Calculated properties

crystal  case  method  remark  result
substitutional Ru at a top-layer Si site of the Si/Ti-terminated Ti5Si3(0001) surface  -  rev-vdW-DF2  this method missed its lab check on pure metals; reference state: run without spin, though it may be magnetic  energy of segregation from the corresponding site 5.1 Å deep to this site (negative if favorable) -0.51 eV
aqueous cleavage of the Sn-O bond of Sn(CH3)(OH)2-OSn(OH)2CH3 (a cluster model of a tin-oxo resist) by acetic acid  3 additional explicit waters, etchant concentration 1 mol/L, via initial coordination of the entering group to the metal  ωB97M-V/C-PCM//B3LYP-D4  this method missed its lab check; the vibrations don't confirm a saddle; includes the metal's uptake of water; the metal may hold too few waters; forms with a further bridge, which can be much lower, were left out  first transition-state free energy with respect to infinitely separated reactants (tin–oxygen bond formation and hydrogen transfer, 25 °C) -18.0 kJ/mol
reaction Ni(tmeda)(C2H4)Cl* → Ni(tmeda)Cl* + C2H4* on Al-terminated Ni2Al3(10-11)  tmeda: tetramethylethylenediamine  RPBE//rev-vdW-DF2  the saddle has no imaginary mode on a rigid slab  forward barrier E_a,fwd, referenced to the adsorbed reactant 0.00 eV
aqueous conversion of [Pb(C2HO4)(H2O)2]⁺ (distorted seesaw, singlet, ligand bound by 2 carboxyl O, protonated at carboxyl O) to [Pb(C2HO4)(H2O)3]⁺ (square pyramidal, singlet, ligand bound by 2 carboxyl O, protonated at carboxyl O)  balanced by liquid water; ligand, in any protonation state: oxalate  PBE0-D3(BJ)/SMD//B3LYP-D4 with no outer waters  not checked against measurements  ΔG⦵ at 25 °C 14.0 kJ/mol
HfO2:La (Pca2₁, 6.25% cation-site substitution, 1.56% of O sites vacant for charge balance)  film orientation (111), biaxial strain -1%, one Hf30La2O63 SQS, switching path: uniform, via tetragonal  r²SCAN+rVV10  the tetragonal structure is distorted  mean anion travel with respect to the cation sublattice 0.537 angstrom; path-averaged effective charge of an anion -1.95 e
surface reaction Si2H6_ads → SiH3SiH2_ads + H_ads on Mo(321) with 5.4 × 10¹⁴ cm⁻² of preadsorbed Si  cell cross-section 1.11 nm^2  harmonic transition-state theory on optB88-vdW//rev-vdW-DF2  the same calculation in rev-vdW-DF2 missed its lab check on clean surfaces' barriers; a bond is so stretched that an adsorbate may be little more than its pieces  log10(k_rev/s⁻¹) at 300 °C, per site at unit coverages 5.3
(101)-oriented α-cristobalite SiO2 with surface concentrations of 2.4 × 10¹⁴ OSi(CH3)3/cm² and 2.4 × 10¹⁴ OH/cm²  C atom (in a molecule with no bond to the surface; bonded to 3 H and N; C-N 1.46 Å) of intact adsorbed Sn(NMe2)4, adsorbate coverage of 0.61 per nm²  PBEsol ΔSCF on r²SCAN+rVV10 geometries  not checked against measurements; one of several forms of this termination; at best metastable, as a reacted form is lower  C 1s core-level shift relative to C bonded to 3 H and N in gas-phase Sn(NMe2)4 -1.26 eV
Nb(110) + 3.3 O/nm² (adsorbed on the bare surface)  removal of one surface atom as NbO2(g), 0.92 nm^2 surface supercell  r²SCAN+rVV10  not checked against measurements; an upper bound  ΔE_rem (minimum over sites found, any ligands supplied by the surface) 9.84 eV
sapphire (alumina)  ruthenium on the aluminum site, +1 charge state, S = 1, near-C1 symmetry  PBEsol on HSE06 geometries  -  net spin magnetization summed over all Al sites 0.04 electrons; net spin magnetization summed over all O sites 0.55 electrons; net spin magnetization summed over all Ru sites 1.41 electrons
Ta(CH3)Cl2 on N-terminated ε-TaN(10-11)  -  rev-vdW-DF2  -  minimum bond length from adsorbed-species tantalum to surface nitrogen 1.99 angstrom; shortest adsorbate-surface Ta-Ta bond length 2.72 angstrom; minimum bond length from adsorbed-species carbon to surface tantalum 2.46 angstrom; minimum bond length from adsorbed-species hydrogen to surface tantalum 2.11 angstrom; minimum bond length from adsorbed-species chlorine to surface tantalum 2.58 angstrom; intra-adsorbate Ta–C bond length 2.22 angstrom
amorphous indium gallium zinc oxide with an atomic ratio of In:Ga:Zn = 2:3:1  Ga atom (bonded to 4 O at 1.81 to 1.86 Å), defect-free, melt-quenched sample 5  LAK on r²SCAN geometries  such values missed their lab check; a learned potential made the glass  ⁷¹Ga NMR quadrupolar coupling parameter C_Q 13.6 MHz
amorphous gallium zinc oxide with an atomic Ga:Zn ratio of 1:1  O atom (bonded to 1 Ga and 2 Zn; 3.76 Å from the defect) at interstitial H (charge +1; as a hydroxyl; nearest metals Ga at 2.4 Å, Zn at 2.5 Å, Ga at 2.6 Å, Zn at 3.1 Å and Zn at 3.1 Å)  HSE06 on r²SCAN geometries  such values missed their lab check; a learned potential made the glass; includes a lasting rearrangement of the glass  ¹⁷O quadrupolar coupling constant C_Q 5.38 MHz